DFT results

harmonic transition-state theory on RPBE//rev-vdW-DF2 run on decomposition of surface-bound cyclo[C(C(C)(CH3))CHCHC(CH)CHCH] to adsorbed cyclo[C(C(C)(CH3))CHCHC(C)CHCH] and adsorbed H over Ru(10-11) finished: lg(k_fwd/s⁻¹) at 200 °C = 7.8, lg(k_fwd/s⁻¹) at 300 °C = 8.8, lg(k_fwd/s⁻¹) at 400 °C = 9.5, base-10 logarithm of the per-site reverse rate constant in s⁻¹ at 300 °C and unit coverages = 5.9
harmonic transition-state theory on rev-vdW-DF2 run on reaction Mo(N(CH3)2)(NH3)* → Mo(N(CH3)2)(NH2)* + H* on Mo/N-terminated β-Mo2N(001) (remark: this method missed its lab check on barriers) finished: lg(k_fwd/s⁻¹) at 200 °C = 7.3, lg(k_fwd/s⁻¹) at 300 °C = 8.2, lg(k_fwd/s⁻¹) at 400 °C = 8.8, base-10 logarithm of the per-site reverse rate constant in s⁻¹ at 300 °C and unit coverages = -1.9
harmonic transition-state theory on RPBE//rev-vdW-DF2 run on the reaction CH2CHCH* → CHCHCH* + H* on Al-terminated RuAl(100) finished: lg(k_fwd/s⁻¹) at 200 °C = -0.8, lg(k_fwd/s⁻¹) at 300 °C = 1.7, lg(k_fwd/s⁻¹) at 400 °C = 3.4, base-10 logarithm of the per-site reverse rate constant in s⁻¹ at 300 °C and unit coverages = 2.1
harmonic transition-state theory on r²SCAN+rVV10//rev-vdW-DF2 run on the reaction SiHF3* → SiHF2* + F* on Si-terminated Mo3Si(110) (remark: the same calculation in rev-vdW-DF2 missed its lab check on barriers) finished: lg(k_fwd/s⁻¹) at 200 °C = 3.8, lg(k_fwd/s⁻¹) at 300 °C = 5.4, lg(k_fwd/s⁻¹) at 400 °C = 6.6, base-10 logarithm of the per-site reverse rate constant in s⁻¹ at 300 °C and unit coverages = 6.7, base-10 logarithm of the reactive sticking coefficient at 300 °C = -3.2
harmonic transition-state theory on optB88-vdW//rev-vdW-DF2 run on decomposition of adsorbed SiCl2(CH3)2 to adsorbed SiCl2CH3 and adsorbed CH3 on the Ir(111) surface (remark: the same calculation in rev-vdW-DF2 missed its lab check on barriers; a lower path, on which other bonds change too, may exist; further bonds break past the saddle) finished: lg(k_fwd/s⁻¹) at 200 °C = -0.9, lg(k_fwd/s⁻¹) at 300 °C = 1.3, lg(k_fwd/s⁻¹) at 400 °C = 2.8, base-10 logarithm of the per-site reverse rate constant in s⁻¹ at 300 °C and unit coverages = -7.4, base-10 logarithm of the reactive sticking coefficient at 300 °C = -9.5
harmonic transition-state theory on optB88-vdW//rev-vdW-DF2 run on surface reaction SiH2N(C(CH3)(NCH(CH3)2))(CH(CH3)2)(ads) → SiHN(C(CH3)(NCH(CH3)2))(CH(CH3)2)(ads) + H(ads) on Co(0001) (remark: the same calculation in rev-vdW-DF2 missed its lab check on barriers; the barrier may be far too high, as the path may not begin at the reactant's lowest pose) finished: lg(k_fwd/s⁻¹) at 200 °C = 5.0, lg(k_fwd/s⁻¹) at 300 °C = 6.3, lg(k_fwd/s⁻¹) at 400 °C = 7.3, base-10 logarithm of the per-site reverse rate constant in s⁻¹ at 300 °C and unit coverages = 4.9
harmonic transition-state theory on optB88-vdW//rev-vdW-DF2 run on elementary step SiFN(CH3)2* → SiN(CH3)2* + F* on the Ni-terminated (100) surface of δ-Ni2Si (axes b < a < c) (remark: the same calculation in rev-vdW-DF2 missed its lab check on barriers) finished: lg(k_fwd/s⁻¹) at 200 °C = -0.6, lg(k_fwd/s⁻¹) at 300 °C = 1.7, lg(k_fwd/s⁻¹) at 400 °C = 3.4, base-10 logarithm of the per-site reverse rate constant in s⁻¹ at 300 °C and unit coverages = 7.6
harmonic transition-state theory on r²SCAN+rVV10//rev-vdW-DF2 run on elementary step CH3I* → CH3* + I* on Si-terminated MoSi2(10-11) (hexagonal phase) (remark: the same calculation in rev-vdW-DF2 missed its lab check on barriers) finished: lg(k_fwd/s⁻¹) at 200 °C = 5.1, lg(k_fwd/s⁻¹) at 300 °C = 6.3, lg(k_fwd/s⁻¹) at 400 °C = 7.1, base-10 logarithm of the reactive sticking coefficient at 300 °C = -4.4
harmonic transition-state theory on r²SCAN+rVV10//rev-vdW-DF2 run on Al(CH3)2ClI_ad → Al(CH3)2Cl_ad + I_ad on Al-terminated γ-TiAl (110) (remark: the same calculation in rev-vdW-DF2 missed its lab check on barriers; the slab's lower magnetic state isn't used) finished: lg(k_fwd/s⁻¹) at 200 °C = 6.3, lg(k_fwd/s⁻¹) at 300 °C = 7.4, lg(k_fwd/s⁻¹) at 400 °C = 8.2, base-10 logarithm of the per-site reverse rate constant in s⁻¹ at 300 °C and unit coverages = 5.3
harmonic transition-state theory on r²SCAN+rVV10//rev-vdW-DF2 run on CHC* dissociation to CH* + C* on C49-TiSi2(021) (Si termination, a < c < b setting) (remark: the same calculation in rev-vdW-DF2 missed its lab check on barriers) finished: lg(k_fwd/s⁻¹) at 200 °C = 5.7, lg(k_fwd/s⁻¹) at 300 °C = 7.0, lg(k_fwd/s⁻¹) at 400 °C = 7.9, base-10 logarithm of the per-site reverse rate constant in s⁻¹ at 300 °C and unit coverages = -1.4
harmonic transition-state theory on r²SCAN+rVV10//rev-vdW-DF2 run on SiClN(CH3)2* -> SiN(CH3)2* + Cl* on PtSi(011) with Si termination, in the b < a < c setting (remark: the same calculation in rev-vdW-DF2 missed its lab check on barriers) finished: lg(k_fwd/s⁻¹) at 200 °C = 4.7, lg(k_fwd/s⁻¹) at 300 °C = 6.3, lg(k_fwd/s⁻¹) at 400 °C = 7.5, base-10 logarithm of the per-site reverse rate constant in s⁻¹ at 300 °C and unit coverages = 4.4
harmonic transition-state theory on RPBE//rev-vdW-DF2 run on surface reaction CH3OH_ads → CH2OH_ads + H_ads on RhAl(110), Al/Rh termination finished: lg(k_fwd/s⁻¹) at 200 °C = 1.6, lg(k_fwd/s⁻¹) at 300 °C = 3.4, lg(k_fwd/s⁻¹) at 400 °C = 4.7, base-10 logarithm of the per-site reverse rate constant in s⁻¹ at 300 °C and unit coverages = 5.5, base-10 logarithm of the reactive sticking coefficient at 300 °C = -11.5
harmonic transition-state theory on RPBE//rev-vdW-DF2 run on CH3C(CH)N* + O* → CH2C(CH)N* + OH* step on the (111) surface of Mo finished: log10 of the forward rate coefficient in s⁻¹ per surface site at 200 °C, for unit coverages of the reactants = 1.7, log10 of the forward rate coefficient in s⁻¹ per surface site at 300 °C, for unit coverages of the reactants = 3.5, log10 of the forward rate coefficient in s⁻¹ per surface site at 400 °C, for unit coverages of the reactants = 4.9, base-10 logarithm of the per-site reverse rate constant in s⁻¹ at 300 °C and unit coverages = 9.6
harmonic transition-state theory on rev-vdW-DF2 run on NH3* + F* -> NH2* + HF* on Al/Co-terminated CoAl (110) (remark: this method missed its lab check on barriers; a lower minimum lies just before the saddle) finished: log10 of the forward rate coefficient in s⁻¹ per surface site at 200 °C, for unit coverages of the reactants = 1.6, log10 of the forward rate coefficient in s⁻¹ per surface site at 300 °C, for unit coverages of the reactants = 3.4, log10 of the forward rate coefficient in s⁻¹ per surface site at 400 °C, for unit coverages of the reactants = 4.7
harmonic transition-state theory on RPBE//rev-vdW-DF2 run on reaction Ru(OH)* → Ru* + OH* on Ru/Si-terminated CsCl-type RuSi(110) (remark: the surface itself rearranges) finished: lg(k_fwd/s⁻¹) at 200 °C = 3.7, lg(k_fwd/s⁻¹) at 300 °C = 5.2, lg(k_fwd/s⁻¹) at 400 °C = 6.3, base-10 logarithm of the per-site reverse rate constant in s⁻¹ at 300 °C and unit coverages = 8.4
harmonic transition-state theory on r²SCAN+rVV10//rev-vdW-DF2 run on the reaction Ti(N(CH3)2)(NH2)(Cp)* + H* → Ti(NH2)(Cp)* + HN(CH3)2* on N/Ti-terminated TiN(100) (remark: the same calculation in rev-vdW-DF2 missed its lab check on barriers; the saddle is only one stage's, and another may be higher; DFT didn't follow the whole path) finished: log10 of the forward rate coefficient in s⁻¹ per surface site at 200 °C, for unit coverages of the reactants = -3.7, log10 of the forward rate coefficient in s⁻¹ per surface site at 300 °C, for unit coverages of the reactants = -0.8, log10 of the forward rate coefficient in s⁻¹ per surface site at 400 °C, for unit coverages of the reactants = 1.2, base-10 logarithm of the per-site reverse rate constant in s⁻¹ at 300 °C and unit coverages = 3.7